{"compound": "Nb3Al", "space_group": "Pm-3n", "method": "PBEsol on rescaled r²SCAN geometries", "remark": "not checked against measurements", "bulk ballistic conductance per area at 300 K (along [010]) [×10¹⁵ S/m²]": 0.967}
{"compound": "disilicon dinitride oxide", "space_group": "Cmc2_1, orthorhombic", "system": "point defect Mn(Si), charge -1, spin 2, about C1 symmetry, nucleus: Si with 1 O at 1.62 Å and 3 N at 1.68 to 1.74 Å, 3.01 Å from the atom with the most spin", "method": "DD-PBE0 on HSE06 geometries", "remark": "the isotropic part lacks core polarization", "isotropic ²⁹Si hyperfine coupling a [MHz]": -6.67, "axial ²⁹Si hyperfine coupling b (A∥ = a + 2b) [MHz]": -0.72}
{"compound": "A-type lanthanum(III) oxide", "system": "nearest-neighbor F(O)–N(O) pair, charge -1, spin 1/2, on the O site with 6 La at a mean 2.73 Å and the O site with 4 La at a mean 2.39 Å, about Cs symmetry", "method": "DD-PBE0 on HSE06 geometries", "remark": "this charge is never the stable one; the defect's images may have set the spin's place", "net spin on all the F atoms [electrons]": 0.01, "net spin on all the La atoms [electrons]": 0.52, "net spin on all the N atoms [electrons]": 0.06, "net spin on all the O atoms [electrons]": 0.41}
{"compound": "an extra Co atom in amorphous SiOₓ with x = 1.5", "system": "charge -1, mean over cells' lowest sites", "method": "r2SCAN", "remark": "this method missed its lab check; the glass is a bond-switching model", "distance from Co to its nearest atom [Å]": 2.08}
{"compound": "the reaction N2H4* → NH2NH* + H* on Rh(111) precovered with 1.9 (Cp) per nm²", "system": "1.57 nm² cell", "method": "optB88-vdW//rev-vdW-DF2", "remark": "the same calculation in rev-vdW-DF2 missed its lab check on clean surfaces' barriers", "activation barrier from the adsorbed reactant [eV]": 0.87, "reverse activation barrier from the separately adsorbed products [eV]": 1.17}
{"compound": "baddeleyite-type hafnium dioxide", "system": "nearest-neighbor Y(Hf)–V(O) pair, on the O site with 3 Hf neighbours at a mean 2.08 Å, net spin 0 μB at charge -1 and 1 μB at charge -2", "method": "HSE06", "remark": "the pair isn't bound at some charges; the host also self-traps holes; such values missed their lab check", "emission width at 0 K (hole capture at charge -2) [eV]": 0.48}
{"compound": "pristine (110) face of NiAl", "system": "ordered monolayer of the sulfonic acid C6H6O3S (R-SO3H → RSO3* + ½ H2, R = phenyl)", "method": "rev-vdW-DF2", "remark": "this kind of calculation missed its lab check", "packing density with the lowest energy per molecule (out of 3.46 and 4.33) [molecules/nm²]": 3.46}
{"compound": "elemental ruthenium", "space_group": "P6_3/mmc, hexagonal", "system": "interstitial O paired with Ta substituting for Ru, 96-site supercell, 1.91 Å apart, sharing no host neighbours, O beside 3 Ru", "method": "PBEsol on rescaled r²SCAN geometries", "remark": "not checked against measurements", "binding energy (positive if they attract) [eV]": 0.358}